Computed values

the (32-53) twin boundary in WC-type TaN by PBEsol + Landauer transport (remark: the same calculation in r2SCAN missed its lab check on pure metals' clean boundaries; a lower structure may exist; sensitive to the cell, as the crystal has few channels) => specific resistance 43.2 fΩ m², mean electron reflection probability 64.7 %, Landauer conductance per area 0.01499 ×10¹⁵ S/m²